silicon nitride (Si3N4) in P63/m, no. 176, β-Si3N4-type phase, compressive loading in the [0001] direction, remaining stresses relaxed to zero; r2SCAN meta-GGA; length of the most stretched Si–N bond at 10% compressive strain 1.727 Å